DFT results

We ran r²SCAN on the (010) facet of ZrHfN$_2$ (Pmmn) (9.0 Å film) (remark: doubtful) and found that its density of states within about 0.2 eV of the Fermi level is 0.341 states/eV per atom. We ran optPBE-vdW on AlIn$_3$N$_2$As$_2$ (Cm) and found that its density of states within about 0.2 eV of the Fermi level is 0.137 states/eV per atom. When the (001) facet of RhTi$_2$ (Cmcm) (10.9 Å film) is calculated with TASK, the density of states within about 0.2 eV of the Fermi level is 0.979 states/eV per atom. When the (110) facet of NbHf$_2$CN$_2$ (I4mm) (4.5 Å film) is calculated with HSE06, the density of states within about 0.2 eV of the Fermi level is 0.359 states/eV per atom. We ran BEEF-vdW on the (100) surface of Ag2Al (C2/c) (14.2 Å film) and found that its density of states within about 0.2 eV of the Fermi level is 0.293 states/eV per atom. We ran HSE06 on LaIrAl2 (R3m) and found that its density of states within about 0.2 eV of the Fermi level is 0.581 states/eV per atom and its mean Fermi velocity is 4.502 10⁵ m/s. When the (010) facet of Pd$_2$AsTe (P2$_1$/c) (16.1 Å film) is calculated with HSE06, the density of states within about 0.2 eV of the Fermi level is 0.377 states/eV per atom. We ran HSE06 on Zn$_3$Ir$_3$Mg$_2$ (Amm2) and found that its density of states within about 0.2 eV of the Fermi level is 0.298 states/eV per atom.